## CsRbMoS4 (space group P2_1/m)
r²SCAN+rVV10 results
hull distance: 5 meV atom⁻¹
E_coh: 4.00 eV/atom
crystal density: 3.36 g cm⁻³